Computed values

crystal  symmetry  theory  remark  net magnetization [Bohr magnetons per atom]
TiAl₃Ir₄Co₁₆  P-43m  DFT-r2SCAN  doubtful  1.25